DFT results

Zn2SnO4 (P4122) with Ti on 6.25% of the Zn sites (1.5×10²¹ cm⁻³), periodic array of neutral dopants, site beside 6 O, at the undoped r2SCAN lattice, site symmetry 2, no spin-orbit coupling / r2SCAN (remark: the same calculation in HSE06 missed its lab check) / electron optical effective mass: 0.501 m₀ / bare plasma energy: 2.06 eV
cubic SrTiO3 (Pm-3m) with W on 3.7% of the Ti sites (6.2×10²⁰ cm⁻³), periodic array of neutral dopants, at the undoped r2SCAN lattice, no spin-orbit coupling / LAK on r2SCAN geometries (remark: the same calculation in HSE06 missed its lab check; the mass is rough, as the band is strongly mixed) / electron optical effective mass: 0.753 m₀ / bare plasma energy: 1.51 eV
ZnTe:Br (F-43m, [Br] = 1.1×10²¹ cm⁻³, 6.25% of the Te sublattice), periodic array of neutral dopants, at the undoped r2SCAN+rVV10 lattice, no spin-orbit coupling / LAK on r2SCAN geometries (remark: the same calculation in HSE06 missed its lab check; the mass is rough, as the band is strongly mixed; the sampled k-points may miss some valleys) / electron optical effective mass: 0.311 m₀ / bare plasma energy: 2.22 eV
HfS2 (P-3m1) with 2.08% Cl substitution for S (6.2×10²⁰ cm⁻³), bulk layered crystal, periodic array of neutral dopants, at the undoped r2SCAN+rVV10 lattice, no spin-orbit coupling / TASK on r2SCAN+rVV10 geometries (remark: the same calculation in HSE06 missed its lab check) / electron optical effective mass: 0.738 m₀ / bare plasma energy: 1.08 eV
Zn2SnO4 (P4122) doped with 1.5×10^21 cm^-3 Sb on Zn sites (6.25% substitution), periodic array of neutral dopants, site beside 4 O, at the undoped r2SCAN lattice, site symmetry 2, no spin-orbit coupling / LAK on r2SCAN geometries (remark: the same calculation in HSE06 missed its lab check) / electron optical effective mass: 0.535 m₀ / bare plasma energy: 1.99 eV
rutile GeO2:Sb (P42/mnm) with Sb_Ge on 4.17% of Ge sites, 1.5×10²¹ cm⁻³, periodic array of neutral dopants, at the undoped r2SCAN lattice, no spin-orbit coupling / r2SCAN (remark: the same calculation in HSE06 missed its lab check) / electron optical effective mass: 0.481 m₀ / bare plasma energy: 2.07 eV
In2O3 (Ia-3) with Sb on 3.12% of the In sites (9.5×10²⁰ cm⁻³), periodic array of neutral dopants, site beside 6 O, at the undoped r2SCAN lattice, site symmetry -3, no spin-orbit coupling / HSE06 on r2SCAN geometries (remark: this method missed its lab check; another form is close in energy, and other methods may prefer it) / electron optical effective mass: 0.426 m₀ / bare plasma energy: 2.49 eV